DFT results

trigonal ordered Mg0.375Cd0.125Zn0.5S (space group P3m1, no. 156), Ag_Mg (site 1 of 3), on 1 of 9 sublattice sites by r2SCAN+D4 (remark: doubtful: the moment doesn't fit the electron count, so bands are partly filled on this k-mesh) => total spin magnetic moment of the cell 0.624 μB, maximum local spin moment 0.136 μB
tetragonal Ba3Sc2Cu2O5S2 (space group I4/mmm, no. 139), Sc_Cu^×, supercell of 28 atoms by LDA+U (remark: doubtful) => total spin magnetic moment of the cell 0.331 μB, maximum local spin moment 0.144 μB
half-Heusler TiPtGe (space group F-43m), Cr substituting for Ti, 12.5% Cr by r²SCAN => total spin magnetic moment of the cell 2 μB, maximum local spin moment 2.968 μB
ZnBi2F12, V_F^× (site 1 of 6) in a sheet, supercell of 30 atoms by GGA-PBEsol (remark: doubtful) => total spin magnetic moment of the cell 0.500 μB, maximum local spin moment 0.091 μB
SiN2 (space group Pa-3), Ni substituting for N, 1 in 32 by N12 => total spin magnetic moment of the cell 1 μB, maximum local spin moment 0.426 μB
monoclinic Na2MnGeO4 (space group Pc, no. 7), Cu_Mn, on 1 of 4 sublattice sites by BEEF-vdW (remark: doubtful: the moment doesn't fit the electron count, so bands are partly filled on this k-mesh) => total spin magnetic moment of the cell 15.56 μB, maximum local spin moment 4.362 μB
monoclinic CuAsO4 (space group C2/c, no. 15), N_O (site 2 of 2), x_N = 12.5% by LDA+U => total spin magnetic moment of the cell 1 μB, maximum local spin moment 0.847 μB
beta-aluminum titanate, Sn_Al, on 1 of 12 sublattice sites by r2SCAN+D3(BJ) (remark: doubtful) => total spin magnetic moment of the cell 0.102 μB, maximum local spin moment 0.261 μB
rhombohedral PrC3O6H3 (space group R3m, no. 160), P_O (3-fold site), on 1 of 12 sublattice sites by EV93 => total spin magnetic moment of the cell 3 μB, maximum local spin moment 1.857 μB
orthorhombic TiPtSi (space group Pnma, no. 62), Mn_Pt, on 1 of 8 sublattice sites by rMS-RPBEl => total spin magnetic moment of the cell 3.009 μB, maximum local spin moment 2.709 μB
3R beta-CuCNS (space group R3m, no. 160), vanadium substituting for copper, x_V = 6.25% by LDA+U => total spin magnetic moment of the cell 4.002 μB, maximum local spin moment 2.845 μB
trigonal Cs2MoF6 (space group P-3m1, no. 164), V_Cs^×, supercell of 27 atoms by SCAN+rVV10 => total spin magnetic moment of the cell 4.998 μB, maximum local spin moment 1.419 μB
trigonal CsLiTeCl6 (space group P312, no. 149), Cl_i^×, supercell of 27 atoms by GGA-PBEsol (remark: doubtful: the cell, or its vacuum, may be too small for this result) => total spin magnetic moment of the cell 0.333 μB, maximum local spin moment 0.157 μB
orthorhombic HfSnS3Se (space group Imm2, no. 44), P_S (site 1 of 3), on 1 of 12 sublattice sites by r²SCAN (remark: doubtful) => total spin magnetic moment of the cell 0.333 μB, maximum local spin moment 0.143 μB
triclinic CrGe2F6 (space group P-1, no. 2), V_Cr^×, supercell of 36 atoms by r2SCAN+rVV10 => total spin magnetic moment of the cell 10 μB, maximum local spin moment 3.262 μB
orthorhombic LiH2SeI (space group Pmma, no. 51), Sb_Se, on 1 of 8 sublattice sites by LDA => total spin magnetic moment of the cell 1 μB, maximum local spin moment 0.304 μB